{"formula": "Rb5NaSe3", "sg": "#38", "case": "gap: G0W0, wavelength: 589, thickness: 500", "xc": "r2SCAN+rVV10 with independent particles and G0W0's gap, where absorption reaches 1 per μm", "optical absorption edge taken at α = 1 μm⁻¹ [eV]": 3.71}
{"formula": "MnV2O4", "sg": "#88", "case": "gap: own, wavelength: 589, thickness: 500", "xc": "r2SCAN+U with independent particles and r2SCAN+U's gap, where absorption reaches 1 per μm", "remark": "by direct transitions alone, 0.03 eV above the indirect gap", "optical absorption edge taken at α = 1 μm⁻¹ [eV]": 1.38}
{"formula": "AgMnF3", "sg": "#63", "case": "gap: HSE06, wavelength: 589, thickness: 500", "xc": "r2SCAN+U with independent particles and HSE06's gap, where absorption reaches 1 per μm", "remark": "by direct transitions alone, 0.69 eV above the indirect gap", "optical absorption edge taken at α = 1 μm⁻¹ [eV]": 3.41}
{"formula": "Cs2LiCoCl6", "sg": "P-3m1", "case": "gap: HSE06, wavelength: 589, thickness: 500", "xc": "r2SCAN+rVV10 with independent particles and HSE06's gap, where absorption reaches 1 per μm", "remark": "by direct transitions alone, 0.25 eV above the indirect gap", "optical absorption edge taken at α = 1 μm⁻¹ [eV]": 3.74}
{"formula": "Mg2SnO4 (magnesium orthostannate)", "sg": "#91", "case": "gap: G0W0, wavelength: 589, thickness: 500", "xc": "r2SCAN with independent particles and G0W0's gap, where absorption reaches 1 per μm", "remark": "by direct transitions alone, 0.15 eV above the indirect gap", "optical absorption edge taken at α = 1 μm⁻¹ [eV]": 5.94}
{"formula": "PbF4 (lead(IV) fluoride)", "sg": "#141", "case": "gap: HSE06, wavelength: 589, thickness: 500", "xc": "r2SCAN+rVV10 with independent particles and HSE06's gap, where absorption reaches 1 per μm", "optical absorption edge taken at α = 1 μm⁻¹ [eV]": 3.58}
{"formula": "CsVCl6", "sg": "#166", "case": "gap: HSE06, wavelength: 577, thickness: 500", "xc": "r2SCAN+rVV10 with independent particles and HSE06's gap, where absorption reaches 1 per μm", "remark": "by direct transitions alone, 0.21 eV above the indirect gap", "optical absorption edge taken at α = 1 μm⁻¹ [eV]": 1.82}
{"formula": "Ga2B3P5O20", "sg": "C2", "case": "gap: HSE06, wavelength: 589, thickness: 500", "xc": "r2SCAN with independent particles and HSE06's gap, where absorption reaches 1 per μm", "remark": "by direct transitions alone, 0.40 eV above the indirect gap", "optical absorption edge taken at α = 1 μm⁻¹ [eV]": 8.07}